formula & space group & case & functional & surface energy per unit area [J/m²] \\
\hline
NiSi2TiV2 & R-3m, #166 & (11-20) surface, film thickness 7.4 Å & r2SCAN & 1.60 \\